CsPbI₂Br in Pmmm, #47, starting from the P21/m structure; DFT-PBEsol; energy relative to the Pmmm structure -0.24 meV/atom
TlPbI₂Br in P2₁/m, #11; MACE-MPA-0 (machine-learned potential); energy relative to the Pmmm structure -40.05 meV/atom
RbPbI₂Br in Pmmm, #47, starting from the P21/m structure; PET-OMat-S (machine-learned potential); energy relative to the Pmmm structure 0.00 meV/atom
L12 Cu₃Al; DFT (LDA) (remark: doubtful: it includes the strain energy of another functional's geometry); energy relative to the Pmmm structure -39.18 meV/atom
MnCo₃ in Pm-3m, #221; MEAM (force field) (remark: not the ground state); energy relative to the Pmmm structure -13.19 meV/atom